DFT results

Ag2AlBS4 in I-4 | r²SCAN | density ρ 4.25 g/cm³ | energy above the lowest-energy combination of other phases 28 meV atom⁻¹ | E_coh 4.03 eV per atom
Cu24FeSn4W3S32 in I-42m, No. 121 | r²SCAN | net magnetic moment μ 0.03 μ_B/atom
CrAl7 in Fm-3m, No. 225 | r²SCAN | net magnetic moment μ 0.44 μ_B/atom
Ni3Si4 in C2/m, No. 12 | RPBE | Ead of H using RPBE -0.20 eV | ΔE_H* − ΔE_S* (RPBE) 0.63 eV
Bi2Sn4Se7 in C2/m, No. 12 | HSE06 | calculated band gap 0.00 eV
Ag2In2Se3S(11-1) surface in C2, No. 5 | r²SCAN+rVV10 | surface energy 0.49 J/m²
VCr2C2 in Cmcm, No. 63, spin polarization neglected | r²SCAN+rVV10 | density ρ 6.56 g/cm³ | E_coh 5.72 eV per atom | Fermi-level density of states 0.69 per eV per atom
PbTi4(PO4)6 in R-3, No. 148 | the study of doping limits (r²SCAN+rVV10, against HSE06's band edges) | n-type doping limit below the conduction band minimum 0.37 eV
Ag2Ga2Se3S in C2, No. 5, N_Se | r²SCAN, against HSE06's band edges | acceptor energy level EA measured from the top of the valence band 0.45 eV | distance of the deepest charge transition level from the closer band edge 0.45 eV | defect luminescence band maximum 1.06 eV | defect capture barrier Eb (classical) 2.01 eV
In5Se in C2/m, No. 12 | r²SCAN+rVV10 | ΔHf -0.16 eV per atom
SnSb4Se7(0001) surface in P-3m1, No. 164 | r²SCAN+rVV10 | surface energy 0.16 J/m²
Sr3Bi2Te2S4 in R-3m, No. 166 | vdW-DF-cx | ΔHf -1.37 eV per atom
ZnSiAsP in Cc, No. 9 | HSE06 | net magnetic moment μ 0.00 μ_B/atom
AgCdGaTe3(310) surface in C2221, No. 20 | r²SCAN | IP 5.34 eV
Li13Ni9O22 in P-1 | r²SCAN (remark: the magnetic order is undecided) | net magnetic moment μ 0.11 μ_B/atom
BaCoSi2 in Pmmn, No. 59 | r²SCAN | ΔHf -0.46 eV per atom